{"compound": "CH3CH(CH3)OH* → CH3CH(CH3)O* + H* on Mo(110) already carrying 4.5 × 10¹⁴ N(CH3)2/cm²", "system": "simulation cell of 1.12 nm² in the surface plane", "method": "optB88-vdW//rev-vdW-DF2", "remark": "the same calculation in rev-vdW-DF2 missed its lab check on clean surfaces' barriers; the layer rearranges into a higher form than its reference, and a lower one may exist", "activation energy from the adsorbed reactant [eV]": 0.44}